First-principles data

r²SCAN run on orthorhombic PtCoMnHf (Pmmm), (001) in-plane biaxial strain of +1%, no out-of-plane cell relaxation finished: magnetic moment = 1.01 μB/atom
PBEsol run on monoclinic AlIn2PN4 (Pm) finished: volume = 13.9 Å³/atom
rev-vdW-DF2 run on VPt4S6Se4 (P3m1) finished: density of states within about 0.4 eV of the Fermi level = 0.301 states/eV per atom, spin polarisation near the Fermi level = 51.55 %, largest spin moment on one atom = 1.366 μB
PET-OMat-S (machine-learned potential) run on rhombohedral RhYH6 (R-3m) finished: shear modulus (Hill average) = 37.34 GPa, Young's modulus (Hill average) = 94.09 GPa, elastic constant C11 = 135.3 GPa, elastic constant C12 = 33.86 GPa, elastic constant C13 = 35.33 GPa, elastic constant C33 = 110.7 GPa
HSE06+D3 run on cubic tetrafluorosilane (SiF4) (I-43m) finished: calculated smallest direct gap = 10.85 eV, shear modulus (Hill average) = 3.70 GPa, Young's modulus (Hill average) = 9.67 GPa, elastic constant C11 = 9.89 GPa, elastic constant C12 = 7.50 GPa, elastic constant C44 = 7.52 GPa
r²SCAN run on monoclinic nickel digermanide (NiGe2) (C2/m) finished: density of states within about 0.2 eV of the Fermi level = 0.313 states/eV per atom
mBEEF run on tetragonal SnPd6Hf (P4/mmm) finished: formation energy = -0.77 eV/atom
r²SCANh run on Ruddlesden-Popper barium orthostannate, ε_[110] = +1%, uniaxial finished: onset of strong absorption (10 per μm) = 5.099 eV, reflectance at 589 nm = 10.57 %, refractive index at 589 nm = 1.963, extinction coefficient at 589 nm = 0.000, refractive index at 193 nm = 2.421, extinction coefficient at 193 nm = 0.436
TM run on tetragonal PtPbO4 (I4_1md) finished: electron effective mass = 0.33 m_e
PBEsol run on monoclinic SnPb2STeSe (Cm) finished: bulk modulus = 43 GPa
PBEsol run on tetragonal Au2CaSi2 (I4/mmm) finished: calculated band gap = 0.00 eV
HSEsol run on monoclinic BiScO3 (Cc), at 5 gigapascals finished: calculated band gap = 3.60 eV